B2 MnPd (space group Pm-3m); HSE03 (remark: not the ground state; without LO-TO splitting); ω_max(Γ) 195 cm⁻¹
Ba3PtO4 (space group I4/mmm, No. 139), +0.5% biaxial strain in the (001) plane; HSE06 hybrid DFT (remark: without LO-TO splitting); ω_max(Γ) 627 cm⁻¹